DFT results

1. Fe₄Co in Fmmm, uniaxial [010] strain of -2%: MEAM (force field) energy relative to the unstrained cell 3.153 meV/atom, uniaxial stress, positive in tension -4.243 GPa
2. Pt5S4 in P21/c: GFN1-xTB (tight binding) bulk modulus 133 GPa
3. CaLaC₁₂ in P4/mmm: rev-vdW-DF2 density 2.725 g/cm³, mean distance to the nearest neighbour 1.546 Å, lattice constant a 4.362 Å, lattice constant c 10.35 Å, mean distance from the Ca site to its 16 nearest neighbours 2.807 Å
4. TiW₂MoS₈ in P3m1, uniaxial [11-20] strain of +3%: PBE+D3(BJ) volume 17.8 Å³ per atom